DFT results

At the rev-vdW-DF2 level, MoF₆ on the (110) surface of molybdenum precovered with 23.2 boron atoms per nm² (in-plane cell area 1.12 nm²) shows a longest Mo-F bond length in the adsorbate of 1.87 angstrom.